Computed values

We ran r²SCAN+rVV10 on a (1 0 0) slab of tetragonal NaTbO2 in I41/amd (remark: 4f levels left out) and found that its E_vac − E_CBM (semilocal DFT) is 0.19 eV and its semilocal ionization energy is 4.86 eV. We ran r²SCAN+rVV10 on NiGaSn in F-43m and found that its bulk modulus is 115 GPa. We ran r2SCAN on C15 NbCo2 and found that its bulk modulus is 211 GPa. We ran r²SCAN+rVV10 on tetragonal Al4Bi3As in I-42m and found that its net magnetization is 0.00 μB per atom. We ran r²SCAN+rVV10 on monoclinic lithium beryllium silicate in Pc and found that its vertical energy gap from the conduction band edge to the next band up is 2.66 eV, its closest approach in energy of the top valence band to the next lower band around the VBM is 0.00 eV, its effective hole mass mh* along the direction of smallest mass is 1.89 mₑ, its effective hole mass mh* along the direction of largest mass is 7.59 mₑ, its absolute VBM offset between spin channels is 0.00 eV and its energy separation to the next band at the valence band maximum is 0.08 eV. When a neutral O vacancy in CaMnSi2O6 in C2/c (O-rich) is calculated with r²SCAN+U, the formation energy E_f is 5.88 eV. When rhombohedral CaThN2 in R-3m is calculated with HSE06, the calculated smallest direct gap is 2.24 eV and the calculated band gap with SOC is 1.97 eV. We ran r2SCAN on a (1 0 0) slab of tetragonal Na2BaSnS4 in I-42m and found that its IP is 6.49 eV. When the (0001) surface of SnTaSe2 in P-6m2 is calculated with RPBE, the CO adsorption energy using the revised PBE functional of Hammer, Hansen and Nørskov is -0.01 eV, the COOH adsorption energy using the revised PBE functional of Hammer, Hansen and Nørskov is 0.16 eV and the CO adsorption energy minus COOH adsorption energy using the RPBE functional is -0.17 eV. We ran r2SCAN on a (0 0 1) slab of tetragonal Cu3Ag2 in P4/nmm and found that its hydrogen adsorption energy calculated with the r²SCAN functional is 0.207 eV, its CO adsorption energy (r2SCAN) is -0.29 eV and its r2SCAN adsorption energy of H relative to that of CO is 0.50 eV. When a (1 1 0) slab of tetragonal YAlSi in I41md is calculated with r²SCAN+rVV10, the work function φ is 4.04 eV. We ran r²SCAN+rVV10 on triclinic P4O7S in P-1 and found that its EST (hole) is 0.633 eV and its self-trapped hole level depth is 1.90 eV. We ran r2SCAN on rhombohedral MgZrN2 in R-3m and found that its mass per unit volume is 5.20 g/cm3, its decomposition energy (negative if stable) is 11 meV per atom and its cohesion energy is 5.84 eV atom⁻¹. We ran PBEsol on antiperovskite Sc3AlC in Pm-3m and found that its mass per unit volume is 3.24 g/cm3, its decomposition energy (negative if stable) is -121 meV per atom and its total density of states (TDOS) at EF is 0.13 per eV per atom. When the (100) surface of Zr6Co23 in Fm-3m is calculated with RPBE, the ΔE_O (RPBE) is -2.548 eV. We ran r2SCAN on the (116) surface of ZrTa2Pd9 in I4/mmm and found that its surface energy per unit area is 1.95 J/m².